DFT results

At the r2SCAN+rVV10 level, U2Ir5PdB2 (P4/mmm) shows a magnetic moment per atom of 0.43 μ_B/atom.

According to r2SCAN+rVV10, Rb2NaTlTe4 (P-6m2) has a magnetic moment per atom of 0.00 μ_B/atom.

According to r2SCAN+rVV10, HoCuF$_{4}$ (No. 65) (remark: 4f moments left out) has a magnetic moment per atom of 0.00 μ_B/atom.

According to DFT (r2SCAN), Ti$_{3}$FeOs$_{4}$ (No. 229) has a magnetic moment per atom of 0.00 μ_B/atom.